{"compound": "K3Na2AuP2", "space_group": "P63/mmc", "method": "r²SCAN+rVV10", "volume [Å³/atom]": 28}
{"compound": "Ba6Sb3O2", "space_group": "I4/mmm", "method": "r²SCAN+rVV10", "volume [Å³/atom]": 35}
{"compound": "Y2InAs", "space_group": "Cmcm", "method": "r²SCAN+rVV10", "volume [Å³/atom]": 26}
{"compound": "Sr2Ag2Zn", "space_group": "C2/m", "method": "DFT (r2SCAN)", "volume [Å³/atom]": 28}
{"compound": "LaAg4In", "space_group": "F-43m", "method": "DFT (r2SCAN)", "volume [Å³/atom]": 21}
{"compound": "MgIn4Bi3", "space_group": "P-1", "method": "r²SCAN+rVV10", "volume [Å³/atom]": 29}
{"compound": "Ag2Au8Al", "space_group": "C2/m", "method": "DFT (r2SCAN)", "volume [Å³/atom]": 17}
{"compound": "V2Cr8Fe", "space_group": "C2/m", "method": "DFT (r2SCAN)", "volume [Å³/atom]": 13}
{"compound": "AgPdRhF6", "space_group": "P42nm", "method": "DFT (r2SCAN)", "volume [Å³/atom]": 14}
{"compound": "Sc2BiO", "space_group": "P4/nmm", "method": "DFT (r2SCAN)", "volume [Å³/atom]": 19}
{"compound": "Ni4GaP", "space_group": "Pmc21", "method": "DFT (r2SCAN)", "volume [Å³/atom]": 11}
{"compound": "C12H8Cl2N4Ni", "space_group": "Fdd2", "method": "r²SCAN+rVV10", "volume [Å³/atom]": 11}
{"compound": "Y4BCl5", "space_group": "C2/m", "method": "r²SCAN+rVV10", "volume [Å³/atom]": 24}
{"compound": "cobalt monosilicide", "space_group": "C2/m", "method": "DFT (r2SCAN)", "volume [Å³/atom]": 11}
{"compound": "Sc2SnC", "space_group": "R-3m", "method": "DFT (r2SCAN)", "volume [Å³/atom]": 18}
{"compound": "MnGa2Te3S", "space_group": "P1", "method": "r²SCAN+rVV10", "volume [Å³/atom]": 29}